Simulation summary

amorphous HfO2 with 6.7 OH/nm², reaction O-H* + HfCl4 → O-HfCl3* + HCl at a full inhibitor layer of benzotriazole (bound by benzotriazole + OH* → C6H4N3* + H2O; 4.2 per nm²), less one molecule per cell,, 1.19 nm² surface unit cell
functional: r2SCAN+rVV10
remark: an unconfirmed saddle; one patch of a glass that a learned potential made
Bader charge on the reacting H atom in the transition state: 0.44 e
Bader charge on the reacting Hf atom in the transition state: 2.54 e
Bader charge on the reacting Cl atom in the transition state: -0.44 e